First-principles data

compound  space group  method  mean atomic volume [Å³/atom]
Fr2HCl  R-3m  hybrid DFT (HSE06)  40.9